| formula | symmetry | method | remark | formation energy referenced to the Pmmn phases of Ag3Sn and Ag3Sb [meV per atom] |
|---|---|---|---|---|
| SnAg6Sb | Pmm2 | AM05 | doubtful: it includes the strain energy of another functional's geometry | -0.412 |